DFT results

Formula, Space group, Case, Method, Result
Au1 Ba2 Cd3 Ge4, C222, -, r2SCAN+SOC, DOS near EF (about ±0.2 eV) 0.192 states/eV per atom
tetra-auricupride (AuCu), -, under uniaxial strain of -0.8% in the [001] direction, DFT-r2SCAN, DOS near EF (about ±0.2 eV) 0.283 states/eV per atom
Bi3 Ga3 In1 P1, Pmm2, -, SCAN, DOS near EF (about ±0.2 eV) 0.133 states/eV per atom
Al2 Ti1 W5, P-4m2, -, mBEEF, DOS near EF (about ±0.2 eV) 0.456 states/eV per atom
Ba2IrO4, I4/mmm, "-1.5% uniaxial strain along [110], other dimensions held", DFT-HSE06, DOS near EF (about ±0.2 eV) 0.379 states/eV per atom; energy difference ΔE with respect to the unstrained lattice 2.620 meV per atom; uniaxial stress σ (positive in tension) -3.849 GPa
Al1 C2 Nb5, P-6m2, -, DFT-HSE06, DOS near EF (about ±0.2 eV) 0.474 states/eV per atom
TaW3CN3, Pmm2, -, DFT-r2SCAN, DOS near EF (about ±0.2 eV) 0.367 states/eV per atom
Ag2 Ga1 In1 Sr1, Imm2, -, DFT (LDA), DOS near EF (about ±0.2 eV) 0.508 states/eV per atom
C4 Hf3 Mg1, Pm-3m, -, DFT-HSE06, DOS near EF (about ±0.2 eV) 0.442 states/eV per atom
Ba1 Cu1 Ga2 Zn1, I-4m2, using the BaAuZnGa₂ cell parameters, r2SCAN+SOC, DOS near EF (about ±0.2 eV) 0.592 states/eV per atom
Cu1 Mo1, Pmma, -, DFT-r2SCAN, DOS near EF (about ±0.2 eV) 0.683 states/eV per atom; average band velocity magnitude at EF 3.952 10⁵ m/s
Ca3 Cu2 Mg1, P4/mmm, "biaxial ε∥ = +1%, (100) plane", DFT-r2SCAN, DOS near EF (about ±0.2 eV) 0.792 states/eV per atom